PBEsol ΔSCF on r2SCAN+rVV10 geometries run on Si(111), with one Cl on each top Si atom, surface Si atom (bonded to 3 Si, and to Si of the adsorbate; 1.9 Å below the adsorbate-free surface's top heavy atom) beside reacted Si2H6 (split into SiH3 (on Si) and ClH3Si (with Cl from the slab, with no bond to the surface)), coverage 0.87 per nm² (remark: its lab check passed, but had no case like this; other products may be lower) finished: binding energy E_b of the silicon 2p3/2 level with respect to the vacuum level of the surface without adsorbates (calibrated to one measured line) = 105.06 eV, Si 2p3/2 binding energy shift relative to the substrate peak = -0.08 eV
r2SCAN ΔSCF on r2SCAN+rVV10 geometries run on pristine (0001) facet of β-phase Si₃N₄, surface Si atom (bonded to 3 N, and to N of the adsorbate; 0.3 Å below the adsorbate-free surface's top heavy atom; one of 3 alike) beside intact adsorbed W(NtBu)2(NMe2)2, adsorbate coverage of 0.67 per nm² (remark: its lab check passed, but had no case like this; the surface is metastable, as it has a lower form; partly dissociated, with a bond stretched by over 18%) finished: binding energy E_b of the silicon 2p3/2 level with respect to the vacuum level of the surface without adsorbates (calibrated to one measured line) = 106.95 eV, Si 2p3/2 binding energy shift relative to the substrate peak = 0.14 eV, initial-state contribution to the Si 2p3/2 core-level shift relative to the substrate peak = 0.24 eV, final-state contribution to the Si 2p3/2 core-level shift relative to the substrate peak = -0.10 eV
r2SCAN ΔSCF on r2SCAN+rVV10 geometries run on bare Si₀.₅Ge₀.₅(100) slab with surface dimers buckled in a p(2 × 2) pattern, surface Si atom (bonded to 2 Si and Ge, and to O of the adsorbate; 0.7 Å below the adsorbate-free surface's top heavy atom) beside intact adsorbed H2O, adsorbate coverage of 0.82 per nm² (remark: one random arrangement of the alloy) finished: binding energy E_b of the silicon 2p3/2 level with respect to the vacuum level of the surface without adsorbates (calibrated to one measured line) = 105.06 eV, Si 2p3/2 binding energy shift relative to the substrate peak = 0.85 eV, initial-state contribution to the Si 2p3/2 core-level shift relative to the substrate peak = 0.70 eV, final-state contribution to the Si 2p3/2 core-level shift relative to the substrate peak = 0.15 eV
r2SCAN ΔSCF on r2SCAN+rVV10 geometries run on bare C54-TiSi2(001), surface Si atom (bonded to 4 Ti and 3 Si, and to Zn of the adsorbate; level with the adsorbate-free surface's top heavy atom; one of 2 alike) beside intact adsorbed ZnMe2, coverage 0.64 per nm² (remark: its lab check passed, but had no case like this; the thin slab distorts; the surface is metastable, as it has a lower form) finished: E_B(Si 2p3/2) (E_F = 0, calibrated to one experimental line) = 98.96 eV, Si 2p3/2 binding energy shift relative to the substrate peak = -0.01 eV, initial-state contribution to the Si 2p3/2 core-level shift relative to the substrate peak = 0.10 eV, final-state contribution to the Si 2p3/2 core-level shift relative to the substrate peak = -0.11 eV
HSE06 ΔSCF on r2SCAN+rVV10 geometries run on (101) face of alpha-cristobalite SiO₂ carrying 4.9 hydroxyls per square nanometre as single silanols, Si atom (in C4H12NO3Si; bonded to O, N and C, and to O of the surface) of the adsorbed product of the step O-SiMe2(NMe2)* + O3 → O-SiMe(NMe2)(OOOMe)* (earlier: SiMe2(NMe2)2 binds at O-H and loses NMe2 as HNMe2), adsorbate coverage of 0.61 per nm² (remark: its lab check passed, but had no case like this; the product may have lower forms) finished: binding energy E_b of the silicon 2p3/2 level with respect to the vacuum level of the surface without adsorbates (calibrated to one measured line) = 107.46 eV, Si 2p3/2 binding energy shift relative to the substrate peak = -1.23 eV